First-principles data

r²SCAN+D4 gives 1T-PtTe2 (orbitals: Pt Te) a Pt d-projected weight of the lowest unoccupied states in a free-standing layer of 27 %, a Te s-projected share of the lowest unoccupied states of the isolated monolayer of 2 % and a Te p contribution to the monolayer conduction band minimum of 66 %.